Computed values

Q: What does DFT-HSE06 give for CaThN2 (R-3m)?
A: The magnetic moment is 0.00 μB/atom.

Q: What does r2SCAN+rVV10 give for BeIn2Si4As8 (I-4)?
A: The magnetic moment is 0.00 μB/atom.

Task: estimate the DFT-r2SCAN result for YPtPb (P-62m).
Answer: magnetic moment 0.00 μB/atom

Task: estimate the DFT-r2SCAN result for Rb2ScInO4 (I-4).
Answer: magnetic moment 0.00 μB/atom

Task: estimate the r2SCAN+rVV10 result for Zn2SnSe4 (I-4).
Answer: magnetic moment 0.00 μB/atom

Q: What does DFT-r2SCAN give for YNiZn (P-62m)?
A: The magnetic moment is 0.00 μB/atom.

Task: estimate the r2SCAN+rVV10 result for thallium(I) hexafluoroarsenate (R-3).
Answer: magnetic moment 0.00 μB/atom

Task: estimate the DFT-r2SCAN result for Li2PdH3 (R-3m).
Answer: magnetic moment 0.00 μB/atom

Q: What does DFT-r2SCAN give for cesium bismuth double molybdate (Pccm)?
A: The magnetic moment is 0.00 μB/atom.

Task: estimate the DFT-r2SCAN result for Sr2AuN (Cmcm).
Answer: magnetic moment 0.00 μB/atom

Task: estimate the DFT-r2SCAN result for Bi2AlReO8 (Pm).
Answer: magnetic moment 0.00 μB/atom

Q: What does DFT-r2SCAN give for CdPtF6 (R-3)?
A: The magnetic moment is 0.00 μB/atom.

Task: estimate the DFT-r2SCAN result for AcBN2 (Cmc2_1).
Answer: magnetic moment 0.00 μB/atom

Task: estimate the DFT-r2SCAN result for CsBa3Ge4 (Pmm2).
Answer: magnetic moment 0.04 μB/atom

Task: estimate the r2SCAN+rVV10 result for Rb3(NO2)I2 (P1).
Answer: magnetic moment 0.00 μB/atom

Task: estimate the r2SCAN+rVV10 result for MoO2(TeO3) (P21).
Answer: magnetic moment 0.00 μB/atom

Q: What does DFT-PBEsol give for Ca2ZnP2 (Cmc2_1)?
A: The magnetic moment is 0.00 μB/atom.

Q: What does r2SCAN+rVV10 give for Ag2HgF4 (P4_32_12)?
A: The magnetic moment is 0.00 μB/atom.

Q: What does r2SCAN+rVV10 give for Cd2Sn3S8 (R-3m)?
A: The magnetic moment is 0.00 μB/atom.

Task: estimate the HSE06+D3 result for Hg(IO3)2 (P21).
Answer: magnetic moment 0.00 μB/atom

Task: estimate the rev-vdW-DF2 result for Lu4O5S (P-3m1).
Answer: magnetic moment 0.00 μB/atom

Q: What does DFT-r2SCAN give for BaLuPd2P2 (P6_3/mmc)?
A: The magnetic moment is 0.00 μB/atom.

Task: estimate the DFT-r2SCAN result for Li2IBr (I-42d).
Answer: magnetic moment 0.00 μB/atom

Task: estimate the DFT-HSE06 result for NaBa3SbO6 (R-3c).
Answer: magnetic moment 0.00 μB/atom